Calculated properties

Compound	System	Functional	Remark	Result
cubic Y2O3	Ni-on-Y substitution, on the Y site with 6 O neighbours at a mean 2.28 Å, net spin 2 μB at charge -1 and 1 μB at charge -2, in a metastable form at charge -1	r2SCAN meta-GGA	one vibration describes it poorly; from an extrapolated curve; such values missed their lab check	S (q = -2, from the q = -1 geometry) 74
indium zinc oxide (amorphous, 5 In per 1 Zn)	O atom (bonded to 3 In; 3.27 Å from the defect) at an O vacancy holding two H (charge +2; as one H on metal and a hydroxyl; the missing O was bonded to 3 In; nearest metals In at 1.9 Å, In at 2.2 Å, In at 2.7 Å, In at 3.1 Å and In at 3.3 Å)	LAK on r2SCAN geometries	such values missed their lab check; a learned potential made the glass	¹⁷O C_Q 5.17 MHz
an α-In2Se3-type monolayer of Ga2Te3	in a form with both metals fourfold, on the polar form's lattice	DFT (PBEsol)	not checked against measurements; the gap closes away from the polar form, so it's sensitive to the k-mesh; the polar form is unstable	energy relative to the polar form -42.05 meV per 5-atom cell
monoclinic HfO2	As-on-Hf substitution, charge +1, no free-carrier scattering, 1e20 defects/cm³, averaged over directions	PBEsol (partly with r2SCAN force constants) + T-matrix and Boltzmann transport	the same calculation in r2SCAN missed its lab check on dopants that give free carriers; the defect's scattering is probably a little low; the host's anharmonic force constants fit less well than usual	kL (T = 300 K, boundary scattering length 20 nm) 4.70 W/m-K; kL (T = 300 K, boundary scattering length 100 nm) 7.15 W/m-K; kL (T = 300 K, boundary scattering length 1000 nm) 9.93 W/m-K
gas-phase silylation Ir(acac)(CO)2 + Si2Cl6 → Ir(SiCl3)(CO)2 + SiCl3OC(CH3)(CHC(CH3)(O))	acac: acetylacetonate	r2SCAN-D4//ωB97X-D3(BJ)	not checked against measurements; an atom bridges the metal and another atom in the product	reaction enthalpy ΔHr (298 K) 49.8 kJ mol⁻¹
layered hexagonal (held flat) Al0.67Sc0.33N with C on 2.08% of the anion sites and O on 2.08% of the anion sites	stress-free, one quasi-random Al32Sc16CN46O cell	DFT (PBEsol)	not checked against measurements	relative energy with respect to the wurtzite phase 46.4 meV per formula unit
the reaction cyclo[C(CH)CHCHCHCH]* → CHCHCHCHCCH* on Hf/N-terminated HfN(100)	-	RPBE//rev-vdW-DF2	-	forward activation barrier from the adsorbed reactant 1.56 eV
interstitial O near the interface of orthorhombic Hf0.5Zr0.5O2(100) on amorphous SiO2	1.6 Å into the orthorhombic Hf0.5Zr0.5O2 from interface 2, bonded to 2 Hf + 1 O + 1 Zr at charge +2, bonded to 1 Hf + 2 Zr at charge -2	HSE06 hybrid DFT	one site in one model; the defect moves or rebonds away from this site	spin-only total magnetic moment of the supercell, charge state -2 0.00 μB; length of the shortest bond formed by the O atom, with Hf, charge state -2 1.997 Å; IAO atomic charge of O for the defect in charge state -2 -0.74 e
anatase TiO2:Ce (I41/amd) with Ce_Ti on 6.25% of Ti sites, 1.8×10²¹ cm⁻³	periodic array of neutral dopants, at the undoped r2SCAN lattice, no spin-orbit coupling	LAK on r2SCAN geometries	the same calculation in HSE06 missed its lab check; other states lie between the host-like edges	calculated Δ(EC − EV) on doping for the host-like band edges 0.063 eV
aqueous conversion of [V(C4H4O6)(H2O)4]⁺ (octahedral, triplet, ligand bound by 1 alcohol O and 1 carboxyl O, protonated at alcohol O and carboxyl O) to [V(C4H4O6)(H2O)3]⁺ (octahedral, triplet, ligand bound by 1 alcohol OH and 2 carboxyl O, protonated at alcohol O and coordinated alcohol O)	balanced by liquid water; ligand, in any protonation state: L-tartrate	r2SCAN-D4/SMD//B3LYP-D4 with no outer waters	not checked against measurements	Gibbs energy change under standard-state conditions at 25 °C 18.9 kJ mol⁻¹
TaN(100) (cubic, clean, distorted)	N atom (bonded to 2 C and Hf, and to Ta of the surface; one of 3 alike) of intact adsorbed HfCp(NMe2)3, coverage 0.65 per nm²	r2SCAN ΔSCF on r2SCAN+rVV10 geometries	not checked against measurements; the thin slab distorts; the surface is metastable, as it has a lower form; the slab is probably too thin, so it may be 0.4 eV off; a bond of the surface opens	core-level N 1s binding-energy shift (relative to N bonded to 2 C and Hf in gaseous HfCp(NMe2)3, a mean over 3 such atoms, after adding the adsorbate-free surface's work function) -0.58 eV; initial-state part of the N 1s shift (relative to N bonded to 2 C and Hf in gaseous HfCp(NMe2)3, a mean over 3 such atoms, after adding the adsorbate-free surface's work function) 1.38 eV; final-state (screening) part of the N 1s shift (relative to N bonded to 2 C and Hf in gaseous HfCp(NMe2)3, a mean over 3 such atoms, after adding the adsorbate-free surface's work function) -1.96 eV
extra In atom in densified amorphous SiO2	charge 0, mean over cells' lowest sites	r2SCAN meta-GGA	the glass is a bond-switching model	Bader charge of In 0.45 e; total magnetic moment 1 μB